[harmonic transition-state theory on optB88-vdW//rev-vdW-DF2] SiH4* → SiH3* + H* on Ni/Si-terminated NiSi(111) with 1.3 iPr-amd per nm², 1.54 nm² cell, iPr-amd: N,N'-diisopropylacetamidinate (remark: the same calculation in rev-vdW-DF2 missed its lab check on clean surfaces' barriers; any barrier to entering the layer is left out; no saddle was found on the path): log10 of the unblocked reaction probability per gas-surface encounter at 300 °C (no blocking by the layer) = -2.2
[harmonic transition-state theory on rev-vdW-DF2] H2O* → OH* + H* on Mo(110) precovered with 5.3 Cl/nm², simulation cell of 1.12 nm² in the surface plane (remark: this method missed its lab check on clean surfaces' barriers; any barrier to entering the layer is left out): log10 of the unblocked reaction probability per gas-surface encounter at 300 °C (no blocking by the layer) = -3.5
[HSE06 on r2SCAN geometries] Re-doped β-Ga2O3 (C2/m, 4.17% of Ga sites substituted, 1.6×10²¹ cm⁻³), uncharged dopants in a regular array, each next to 6 oxygen atoms, r2SCAN lattice as before doping, mirror-only site symmetry, SOC ignored (remark: not checked against measurements): theoretical mean energy of the minority-spin Re d level in the gap (above the valence band edge) = 4.04 eV, theoretical bottom of the minority-spin Re d level in the gap (above the valence band edge) = 4.01 eV, theoretical top of the minority-spin Re d level in the gap (above the valence band edge) = 4.08 eV, filling of the minority-spin Re d level in the gap = 100 %, share on Re of the minority-spin Re d level in the gap = 83 %
[r²SCAN] interstitially incorporated Au in amorphous HfSiO4, +1 charge state, average over supercells (remark: not checked against measurements; a learned potential made the glass; a lower path may be missing): overall barrier to travel 10 Å from the most stable position = 1.40 eV
[DD-PBE0 on HSE06 geometries] silicon, substitutional selenium atom paired with a substitutional germanium atom, charge +1, spin 1/2, about C3v symmetry, nucleus: Ge with 3 Si at 2.37 to 2.38 Å and 1 Se at 2.66 Å, part of the defect and with the most spin (remark: probably depends on the cell's size): atomic spin population (Voronoi partitioning) = 0.126 electrons
[HSE06 on r2SCAN geometries] amorphous InGaZnO4 (a-InGaZnO4), In atom (neighbours O at 2.09, 2.10, 2.12, 2.13 and 2.22 Å; nearest metal Zn at 2.91 Å; 5.07 Å from the defect) at an O vacancy holding one H (charge 0; as H on metal; the missing O was bonded to 1 Ga and 2 Zn; nearest metals Ga at 1.9 Å, Zn at 1.9 Å, Zn at 2.2 Å, Zn at 3.4 Å and Ga at 3.8 Å) (remark: a learned potential made the glass; it may ionize in a larger cell; this form is never the stable one in HSE06): l = 0 component of the spin population in the atom's PAW augmentation sphere = 0.007 electrons, n_p↑ − n_p↓ within the atomic PAW sphere = 0.003 electrons, net spin of d character in the atom's projector augmented-wave sphere = 0.001 electrons
[PBEsol ΔSCF on r2SCAN+rVV10 geometries] α-cristobalite SiO2(101) with OSiMe3 and OH coverages of 2.4 and 2.4 nm⁻², Hf atom (in a molecule with no bond to the surface; bonded to 4 O) of intact adsorbed Hf(OMe)4, adsorption density 0.61 nm⁻² (remark: its lab check passed, but had no case like this; one of several forms of this termination; its calibration, in a metal, may not carry over; less sure for a transition metal in a compound): Hf 4f7/2 core-level binding energy (CLBE, from the surface's pre-adsorption vacuum level, aligned to one measured peak) = 20.80 eV
[HSE06] a Ga vacancy with added 2 H near the interface of Al2O3 on GaN(0001), 3.4 Å into the GaN from interface 1, the Ga face, (0001), of GaN against Al2O3 (remark: one site in one model; the defect moves or rebonds away from this site; includes a wider rearrangement of the stack; not checked against measurements): passivation reaction energy relative to H2 molecules, with the Fermi level at GaN midgap (negative if exothermic) = -4.54 eV
[PBEsol] GaN with dual cation substitution by Mg (16.7%) and Ta (8.33%) in the layered-hexagonal (h-BN-type) phase, layers held planar, zero external stress, random alloy modelled by one Ga36Mg8Ta4N48 SQS (remark: not checked against measurements): lattice parameter a = 3.392 Å, c-axis length = 4.552 Å
[LAK on r2SCAN geometries] a-GaZnO (Ga:Zn = 5:1), O atom (bonded to 3 Ga; 3.56 Å from the defect) at an O vacancy (charge 0; the missing O was bonded to 3 Ga; nearest metals Ga at 1.5 Å, Ga at 1.6 Å, Ga at 2.1 Å, Ga at 3.6 Å and Ga at 3.7 Å) (remark: such values missed their lab check; a learned potential made the glass): C_Q(¹⁷O) = 4.04 MHz
[r2SCAN ΔSCF on r2SCAN+rVV10 geometries] bare h-La2O3(0001), surface O atom (bonded to 4 La; 1.0 Å below the adsorbate-free surface's top heavy atom) beside reacted SiH2Cl2 (split into ClH2Si (on La and O) and Cl (on La)), adsorption density 0.83 nm⁻² (remark: its lab check passed, but had no case like this; the substrate's O line converged slowly; other products may be lower; a little less sure, as it converged slowly): E_B(O 1s) − E_B(substrate O 1s) = -0.19 eV, ΔBE_final(O 1s) vs. substrate peak = 0.12 eV
[PBEsol ΔSCF on r2SCAN geometries] monoclinic hafnium dioxide (P2_1/c), tantalum on the hafnium site paired with magnesium on the hafnium site, charge -1, atom: Mg with 7 O at 2.04 to 2.47 Å, part of the defect (remark: such values missed their lab check, which had only other elements; the frozen core may make Mg's shifts 10 to 20% too large): Mg 2p binding energy minus that of magnesium substituting for hafnium in charge state -2 = 0.32 eV
[DD-PBE0 on HSE06 geometries] Si2N2O (Cmc21), Co on Si's site, charge -2, spin 3/2, about C1 symmetry, nucleus: Si with 1 O at 1.64 Å and 3 N at 1.64 to 1.74 Å, 2.98 Å from the atom with the most spin: atomic spin population (Voronoi partitioning) = 0.006 electrons
[HSE06 on r2SCAN geometries] amorphous mixed oxide of indium, gallium and zinc in the atomic proportions 2:1:3, Ga atom (bonded to 4 O; to 5 O without the defect; 2.72 Å from the defect) at an O vacancy holding one H (charge +1; as H on metal; the missing O was bonded to 2 In and 1 Ga; nearest metals In at 2.1 Å, In at 2.3 Å, Ga at 2.7 Å, Zn at 3.0 Å and Ga at 3.2 Å) (remark: such values missed their lab check; a learned potential made the glass; includes a lasting rearrangement of the glass): gallium-71 quadrupolar coupling C_Q = 40.1 MHz
[TASK] Al vacancy in the interfacial region of pseudomorphic Al0.5Ga0.5N on GaN(0001), 1.0 Å into Al0.5Ga0.5N from interface 2, N-face GaN (000-1) / Al0.5Ga0.5N, 4-fold N coordination (remark: one site in one model; one charge is only metastable; the defect moves or rebonds away from this site; not converged with the cell's size; the same calculation in HSE06 missed its lab check): energy of the +4/+3 transition level relative to the valence-band edge of GaN = -0.59 eV
[HSE06//r2SCAN+rVV10] initially bare tetragonal SrTiO3(001), SrO-ended, after adsorbing 7.4 HBr per nm², reaction HBr(g) → HBr(surface, split or whole), 1.21 nm² cell (remark: not checked against measurements; a rebuilt layer, which a real surface needn't reach): mean ΔE_rxn from zero up to this coverage = -1.89 eV, average ΔE of reaction over the coverage range from 5.0 per nm² to the present coverage = -1.45 eV
[r²SCAN] interstitial O atom near the interface of a HfO2 layer on Si(001), 0.7 Å into the Si from interface 1, the upper (001) face of Si against HfO2, bonded to 2 Si at charge 0, bonded to 1 Hf + 2 Si at charge -2 (remark: one site in one model; not converged with the cell's size; the same calculation in HSE06 missed its lab check): effective electron correlation energy, U_eff, of the defect in charge state -1 = -1.75 eV
[LAK on r2SCAN geometries] a-InZnO (In:Zn = 5:1), Zn atom (bonded to 4 O; 3.72 Å from the defect) at interstitial H (charge -1; as H on metal; nearest metals In at 1.9 Å, In at 1.9 Å, In at 3.2 Å, In at 3.2 Å and In at 3.5 Å) (remark: such values missed their lab check; a learned potential made the glass; usually not the lowest form at this charge; includes a lasting rearrangement of the glass; the sign means little, as η is near 1): electric quadrupole interaction constant C_Q(⁶⁷Zn) = 21.6 MHz
[r2SCAN ΔSCF on r2SCAN+rVV10 geometries] pristine GaN(10-10), surface Ga atom (bonded to 3 N, and to O of the adsorbate; level with the adsorbate-free surface's top heavy atom; Ga-N 1.85 to 1.98 Å, Ga-adsorbate O 1.89 Å) beside reacted hexafluoroacetylacetone (enol) (split into C5HF6O2 (on Ga and N) and H (on N)), adsorption density 1.01 nm⁻² (remark: its lab check passed, but had no case like this; other products may be lower): E_B(Ga 2p3/2) − E_B(substrate Ga 2p3/2) = 0.03 eV, Ga 2p3/2 CLS in the initial-state approximation, relative to the substrate peak = -0.29 eV, ΔBE_final(Ga 2p3/2) vs. substrate peak = 0.32 eV
[r2SCAN+rVV10//rev-vdW-DF2] Rh(CO) adsorbed on the Rh(100) surface (remark: the same calculation in rev-vdW-DF2 missed its lab check): E_form using solid Rh and CH4, H2O and H2 gases as references = 1.67 eV
[transition-state theory with Eckart tunneling on r2SCAN-D4//ωB97X-D3(BJ)] gas-phase protolysis Ti(NH2)CpCl2 + NH3 → Ti(NH2)2CpCl + HCl (remark: the same calculation in ωB97M-V missed its lab check on rates): log10 rate constant (cm3 molecule-1 s-1, 100 °C, high-P limit) = -23.0, log10 rate constant (cm3 molecule-1 s-1, 200 °C, high-P limit) = -20.9, log10 rate constant (cm3 molecule-1 s-1, 300 °C, high-P limit) = -19.5, log10 rate constant (cm3 molecule-1 s-1, 400 °C, high-P limit) = -18.5
[rev-vdW-DF2] transition state for fluorine diffusion into Si-terminated tetragonal MoSi2(112), F overlayer of 4.8 nm⁻² (4/cell), least-bound adatom between its lowest-energy sites at depth ≤ 2.15 Å and at 2.15–4.3 Å, the rest remaining on the surface: maximum host-atom displacement induced by all F atoms in the cell = 0.57 Å, substrate deformation energy per supercell caused by all its F atoms = 3.37 eV
[DD-PBE0 on HSE06 geometries] rutile GeO2 (P42/mnm), Co on Ge's site, charge -2, spin 3/2, about D2h symmetry, nucleus: Co with 6 O at 2.01 Å, part of the defect and with the most spin (remark: transition-metal guests' couplings missed their lab check; the orbital term is left out, and may be large): isotropic HFC a_iso for cobalt-59 = -172 MHz, ⁵⁹Co anisotropic HFCC T (A_∥ = a_iso + 2T) = -32.8 MHz
[ωB97M-V/C-PCM//B3LYP-D4] oxidation of the Ge–Si bond in GeH2(OH)-SiH3 (a cluster model of SiGe) by aqueous H2O2 in the presence of HCl, 3 extra waters included explicitly, relative to the preassociated etchant at 1 M, multistep oxidation path (remark: this method missed its lab check): reactant-complex free energy at 25 °C, referenced to the free reactants = 4.4 kJ/mol, Gibbs free energy of the first intermediate (bond intact) relative to the separated reactants at 25 °C = 53.0 kJ/mol, free-energy change at 25 °C from the separated reactants to the second intermediate (in which the bond is broken and the site left vacant) = 46.6 kJ/mol, Gibbs energy of the third transition state relative to the separated reactants (Ge-O forms, O-O breaks and H transfer, 25 °C) = 81.4 kJ/mol, G_rel of the product complex (25 °C, reference: infinitely separated reactants) = -445.7 kJ/mol
[r²SCAN] cubic cerium(IV) oxide, oxygen vacancy defect, spin state with total moment 1 μB for defect charge +1 and 2 μB for defect charge 0 (remark: such values missed their lab check): energy released on relaxing charge state +1 from the equilibrium geometry of charge state 0 to its own = 0.20 eV, dimensionless Huang–Rhys coupling constant S for the defect relaxing in charge state +1 from its charge 0 geometry = 3.1, energy of the effective phonon mode at charge +1, 1D configuration coordinate for the +1/0 transition = 50 meV, energy released on relaxing charge state 0 from the equilibrium geometry of charge state +1 to its own = 0.20 eV, dimensionless Huang–Rhys coupling constant S for the defect relaxing in charge state 0 from its charge +1 geometry = 3.0, energy of the effective phonon mode at charge 0, 1D configuration coordinate for the +1/0 transition = 41 meV
[HSE06 + transition-state theory with a kT/h prefactor] regular Si-Si bond near the SiO2/Si0.75Ge0.25(001) interface with Si0.75Ge0.25 strained to Si, 1.5 Å into the Si0.75Ge0.25 from interface 1, total charge +1, reaction: Si-H-Si → Si-Si + H on a nearby anion (remark: one path at one site in one model; not checked against measurements): log10 of the forward rate constant (s⁻¹) from the ZPE-corrected barrier at 125 °C = -9.7, log10 of the forward rate constant (s⁻¹) from the ZPE-corrected barrier at 400 °C = -0.3, log10(k_reverse [s⁻¹]) at 125 °C, incl. ZPE = -5.6, log10(k_reverse [s⁻¹]) at 400 °C, incl. ZPE = 2.2
[r2SCAN on HSE06 geometries] monoclinic gallia, zirconium on the gallium site paired with beryllium on the gallium site, charge +1, spin 1/2, on the Ga site with 4 O at a mean 1.84 Å and the Ga site with 6 O at a mean 2.00 Å, about C1 symmetry, nucleus: Ga with 6 O at 1.92 to 2.11 Å, 2.11 Å from the atom with the most spin: ⁶⁹Ga quadrupole coupling constant = 20.1 MHz, atomic spin population (Voronoi partitioning) = -0.007 electrons
[r²SCAN] a-InGaO (In:Ga = 3:1), O atom (bonded to 2 In and 1 Ga; 3.06 Å from the defect) at an O vacancy (charge 0; the missing O was bonded to 3 In and 1 Ga; nearest metals In at 1.7 Å, In at 2.0 Å, Ga at 2.4 Å, In at 2.7 Å and In at 3.6 Å) (remark: not checked against measurements; a learned potential made the glass; with the core hole its sign may differ): initial-state contribution to the O 1s binding energy shift from the average over O atoms in the defect-free film = 0.41 eV, ΔE_B(O 1s, initial state) with respect to the same site in the defect-free cell = 0.02 eV
[LAK on r2SCAN geometries] a-InZnO (In:Zn = 1:3), O atom (bonded to 1 In and 3 Zn; 3.01 Å from the defect) at interstitial H (charge -1; as a hydroxyl; nearest metals Zn at 2.4 Å, Zn at 2.9 Å, In at 2.9 Å, Zn at 2.9 Å and In at 3.0 Å) (remark: such values missed their lab check; a learned potential made the glass; it may ionize in a larger cell; metals trap two of the electrons, and in HSE06 such forms are almost never as stable as charge +1; includes a lasting rearrangement of the glass): C_Q(¹⁷O) = -2.58 MHz
[PBE0-D3(BJ)//ωB97X-D3(BJ)] the gas-phase protolysis Ir(hfac)(CO)2 + HI → IrI(CO)2 + Hhfac, Hhfac: hexafluoroacetylacetone (enol), hfac: hexafluoroacetylacetonate (remark: the same calculation in ωB97M-V missed its lab check on transition metals' reaction enthalpies): 298 K reaction enthalpy = 56.5 kJ/mol
[r2SCAN-D4//rev-vdW-DF2] gaseous Bi2F10 in the saturated vapor over solid BiF5, chain structure, space group I4/m, 1 formula unit per primitive cell (remark: the same calculation in rev-vdW-DF2 missed its lab check on differences between like compounds; melting and decomposition are ignored; the crystal's bond lengths may be wrong, to judge by measurements): mole fraction at T(P_vap = 1 Torr) = 0.93
[optB88-vdW//rev-vdW-DF2] the reaction Si2H6* + I* → SiH3SiH2* + HI* on Si-terminated HfSi(210) (axes b < c < a) (remark: the same calculation in rev-vdW-DF2 missed its lab check; an adsorbate has partly split; the barrier may be too low, as DFT didn't follow the whole path; the barrier may be far too high, as the path may not begin at the reactant's lowest pose): activation energy E_a (reference: reactants adsorbed separately) = 1.77 eV